Computed values

Calculations on a full inhibitor layer of acetylacetone (enol) (bound by Hacac → C5H7O2* + ½ H2) on pristine TiN(100) (1.78 nm² cell, 3.4 molecules per nm²) with rev-vdW-DF2//r²SCAN+rVV10 (remark: r2SCAN+rVV10 missed its lab check on layers' densities and losses; its electronic state is in doubt) yield a reaction energy per molecule, averaged over the layer of -1.92 eV and a reaction energy for refilling the vacancy left by the most weakly bound molecule of -1.67 eV. With r²SCAN+rVV10, we obtain for a full inhibitor layer of trichloro(propyl)silane (bound by Si(nPr)Cl3 + H* → SiC3H7Cl2* + HCl) on non-crystalline HfO2 with 6.7 surface OH groups per square nanometer (1.19 nm² cell, 2.5 molecules per nm²) (remark: this method missed its lab check on layers' densities and losses; one patch of a glass that a learned potential made) a reaction energy per molecule, averaged over the layer of -0.78 eV and a reaction energy for refilling the vacancy left by the most weakly bound molecule of -0.56 eV. Calculations on a full inhibitor layer of pivalic acid (bound by tBuCOOH → C5H9O* + O* + ½ H2) on clean (110) surface of molybdenum (1.54 nm² cell, 2.6 molecules per nm²) with RPBE//r²SCAN+rVV10 (remark: r2SCAN+rVV10 missed its lab check on layers' densities and losses; the first product reacted further) yield a reaction energy per molecule, averaged over the layer of -1.97 eV and a reaction energy for refilling the vacancy left by the most weakly bound molecule of -1.52 eV. With rev-vdW-DF2//r²SCAN+rVV10, we obtain for a full inhibitor layer of chlorotrimethylsilane (bound by SiMe3Cl → SiC3H8Cl* + ½ H2) on clean (0001) surface of ruthenium (1.57 nm² cell, 1.9 molecules per nm²) (remark: r2SCAN+rVV10 missed its lab check on layers' densities and losses; a denser layer of further products may form; a molecule has in effect broken; another form might fill its gaps) a reaction energy per molecule, averaged over the layer of -0.96 eV. With r²SCAN+rVV10, we obtain for a full inhibitor layer of (dimethylamino)trimethylsilane (bound by SiMe3(NMe2) + H* → SiC3H9* + C2H7N) on H-passivated Ge(100)-2×1 with each dimer atom bonded to one H (1.28 nm² cell, 3.1 molecules per nm²) (remark: this method missed its lab check on layers' densities and losses; the full layer is unfavourable at 200 °C and 100 Pa; this layer may not form) a reaction energy per molecule, averaged over the layer of 0.07 eV and a reaction energy for refilling the vacancy left by the most weakly bound molecule of 0.36 eV. Calculations on a full inhibitor layer of butanethiol (bound by BuSH + OH* → C4H9S* + H2O) on model of the native oxide film on cobalt, wurtzite CoO(0001) with bridging OH at a surface density of 5.7 nm⁻² (1.40 nm² cell, 5.7 molecules per nm²) with optB88-vdW//r²SCAN+rVV10 (remark: r2SCAN+rVV10 missed its lab check on layers' densities and losses; this method nearly closes the oxide's gap) yield a reaction energy per molecule, averaged over the layer of -1.08 eV and a reaction energy for refilling the vacancy left by the most weakly bound molecule of -1.21 eV. Calculations on a full inhibitor layer of dichlorodimethylsilane (bound by SiMe2Cl2 + H* → SiC2H6Cl* + HCl) on a-Si3N4 surface bearing 4.3 NH2 groups and 4.3 NH groups per nm² (1.16 nm² cell, 2.6 molecules per nm²) with optB88-vdW//r²SCAN+rVV10 (remark: r2SCAN+rVV10 missed its lab check on layers' densities and losses; one patch of a glass that a learned potential made; the slab has a lower form) yield a reaction energy per molecule, averaged over the layer of -0.12 eV and a reaction energy for refilling the vacancy left by the most weakly bound molecule of 0.04 eV. With optB88-vdW//r²SCAN+rVV10, we obtain for a full inhibitor layer of aniline (bound by aniline → C6H6N* + ½ H2) on clean (110) surface of tungsten (1.48 nm² cell, 2.0 molecules per nm²) (remark: r2SCAN+rVV10 missed its lab check on layers' densities and losses; the full layer's count is a toss-up) a reaction energy per molecule, averaged over the layer of -2.33 eV and a reaction energy for refilling the vacancy left by the most weakly bound molecule of -2.23 eV. With rev-vdW-DF2//r²SCAN+rVV10, we obtain for a full inhibitor layer of bis(dimethylamino)dimethylsilane (bound by SiMe2(NMe2)2 → SiC6H17N2* + ½ H2) on bare Pt(111) (1.67 nm² cell, 1.2 molecules per nm²) (remark: r2SCAN+rVV10 missed its lab check on layers' densities and losses; another form might fill its gaps) a reaction energy per molecule, averaged over the layer of -1.35 eV and a reaction energy for refilling the vacancy left by the most weakly bound molecule of -0.97 eV. Calculations on a full inhibitor layer of isopropanol (bound by iPrOH → C3H7O* + H*, opening a bond of the surface) on non-crystalline SiO2 with 4.1 surface OH groups per square nanometer (1.45 nm² cell, 1.4 molecules per nm²) with r²SCAN+rVV10 (remark: this method missed its lab check on layers' densities and losses; one more molecule would fit; one patch of a glass that a learned potential made; sensitive to the site; the slab has a lower form; this layer may not form) yield a reaction energy per molecule, averaged over the layer of -1.32 eV. With r²SCAN+rVV10, we obtain for a full inhibitor layer of trimethoxy(propyl)silane (bound by Si(nPr)(OMe)3 + H* → SiC5H13O2* + CH4O) on non-crystalline Ta2O5 with 4.7 surface OH groups per square nanometer (1.27 nm² cell, 1.6 molecules per nm²) (remark: this method missed its lab check on layers' densities and losses; one patch of a glass that a learned potential made; the slab has a lower form) a reaction energy per molecule, averaged over the layer of -1.16 eV and a reaction energy for refilling the vacancy left by the most weakly bound molecule of -1.05 eV. Calculations on a full inhibitor layer of trimethoxy(phenyl)silane (bound by SiPh(OMe)3 → SiC9H13O3* + ½ H2) on clean (111) surface of copper (1.48 nm² cell, 2.0 molecules per nm²) with r²SCAN+rVV10 (remark: this method missed its lab check on layers' densities and losses; the full layer is unfavourable at 200 °C and 100 Pa; this layer may not form) yield a reaction energy per molecule, averaged over the layer of -0.29 eV and a reaction energy for refilling the vacancy left by the most weakly bound molecule of -0.09 eV. Calculations on a full inhibitor layer of (dimethylamino)trimethylsilane (bound by SiMe3(NMe2) + H* → SiC3H9* + C2H7N) on (OH + H)/Si(100)-(2×1) (1 OH and 1 H per dimer, all OH on the same side of the row) (1.18 nm² cell, 3.4 molecules per nm²) with HSE06-D3(BJ)//r²SCAN+rVV10 (remark: r2SCAN+rVV10 missed its lab check on layers' densities and losses) yield a reaction energy per molecule, averaged over the layer of -0.99 eV and a reaction energy for refilling the vacancy left by the most weakly bound molecule of -1.06 eV. With RPBE//r²SCAN+rVV10, we obtain for a full inhibitor layer of acetylacetone (enol) (bound by Hacac → C5H7O2* + ½ H2) on clean (0001) surface of cobalt (1.47 nm² cell, 2.7 molecules per nm²) (remark: r2SCAN+rVV10 missed its lab check on layers' densities and losses) a reaction energy per molecule, averaged over the layer of 1.14 eV and a reaction energy for refilling the vacancy left by the most weakly bound molecule of 1.79 eV. Calculations on a full inhibitor layer of butylphosphonic acid (bound by BuPO3H2 + OH* → PC4H10O3* + H2O) on Cu2O(100) with 5.6 bridging OH per nm² (a model of copper's native oxide) (1.43 nm² cell, 5.6 molecules per nm²) with optB88-vdW//r²SCAN+rVV10 (remark: r2SCAN+rVV10 missed its lab check on layers' densities and losses) yield a reaction energy per molecule, averaged over the layer of -1.18 eV and a reaction energy for refilling the vacancy left by the most weakly bound molecule of -1.26 eV. With optB88-vdW//r²SCAN+rVV10, we obtain for a full inhibitor layer of (dimethylamino)trimethylsilane (bound by SiMe3(NMe2) + H* → SiC3H9* + C2H7N) on non-crystalline TiO2 with 4.1 surface OH groups per square nanometer (1.46 nm² cell, 3.4 molecules per nm²) (remark: r2SCAN+rVV10 missed its lab check on layers' densities and losses; one patch of a glass that a learned potential made) a reaction energy per molecule, averaged over the layer of -1.13 eV and a reaction energy for refilling the vacancy left by the most weakly bound molecule of -1.09 eV. With r²SCAN+rVV10, we obtain for a full inhibitor layer of aniline (bound by aniline + OH* → C6H6N* + H2O) on disordered RuO2 adlayer on Ru(0001) with surface OH coverage of 3.8 per nm² (model of native RuOx on Ru) (1.57 nm² cell, 3.8 molecules per nm²) (remark: this method missed its lab check on layers' densities and losses; one patch of a glass that a learned potential made; sensitive to the site) a reaction energy per molecule, averaged over the layer of -0.64 eV. With ωB97M-V//r²SCAN+rVV10, we obtain for a full inhibitor layer of (dimethylamino)dimethyl(3,3,3-trifluoropropyl)silane (bound by SiMe2(C2H4CF3)(NMe2) + H* → SiC5H10F3* + C2H7N) on amorphous Al2O3 with 7.2 OH per nm² (1.11 nm² cell, 1.8 molecules per nm²) (remark: r2SCAN+rVV10 missed its lab check on layers' densities and losses; one patch of a glass that a learned potential made; the slab has a lower form) a reaction energy per molecule, averaged over the layer of -1.34 eV and a reaction energy for refilling the vacancy left by the most weakly bound molecule of -1.35 eV. With rev-vdW-DF2//r²SCAN+rVV10, we obtain for a full inhibitor layer of 3-hexyne (bound by hexyne + H* → C6H11*) on hydroxylated ZrO2(-111) in the monoclinic phase, with 4.5 bridging OH/nm² (1.33 nm² cell, 3.0 molecules per nm²) (remark: r2SCAN+rVV10 missed its lab check on layers' densities and losses; sensitive to the site; this layer may not form) a reaction energy per molecule, averaged over the layer of -1.78 eV and a reaction energy for refilling the vacancy left by the most weakly bound molecule of -1.83 eV. With r²SCAN+rVV10, we obtain for a full inhibitor layer of aniline (bound by aniline → C6H6N* + H*, opening a bond of the surface) on Si0.5Ge0.5(100)-(2×1), with one H on each dimer atom (1.22 nm² cell, 3.3 molecules per nm²) (remark: this method missed its lab check on layers' densities and losses; this layer may not form) a reaction energy per molecule, averaged over the layer of -0.52 eV and a reaction energy for refilling the vacancy left by the most weakly bound molecule of -0.41 eV. With rev-vdW-DF2//r²SCAN+rVV10, we obtain for a full inhibitor layer of butanethiol (bound by BuSH → C4H9S* + H*) on adsorbate-free (010) face of NiSi (Miller indices referred to the Pnma cell with b shortest) (1.13 nm² cell, 4.4 molecules per nm²) (remark: r2SCAN+rVV10 missed its lab check on layers' densities and losses; the slab has a lower form) a reaction energy per molecule, averaged over the layer of -1.75 eV and a reaction energy for refilling the vacancy left by the most weakly bound molecule of -1.60 eV. Calculations on a full inhibitor layer of butanethiol (bound by BuSH + OH* → C4H9S* + H2O) on amorphous MoO3 with an OH density of 4.1 nm⁻², as a model of native Mo oxide (1.46 nm² cell, 4.1 molecules per nm²) with optB88-vdW//r²SCAN+rVV10 (remark: r2SCAN+rVV10 missed its lab check on layers' densities and losses; one patch of a glass that a learned potential made; the full layer is unfavourable at 200 °C and 100 Pa; this layer may not form) yield a reaction energy per molecule, averaged over the layer of -0.27 eV and a reaction energy for refilling the vacancy left by the most weakly bound molecule of 0.07 eV. With RPBE//r²SCAN+rVV10, we obtain for a full inhibitor layer of aniline (bound by aniline → C6H6N* + ½ H2) on pristine NiAl(110) (0.92 nm² cell, 4.3 molecules per nm²) (remark: r2SCAN+rVV10 missed its lab check on layers' densities and losses) a reaction energy per molecule, averaged over the layer of 0.69 eV and a reaction energy for refilling the vacancy left by the most weakly bound molecule of 0.85 eV.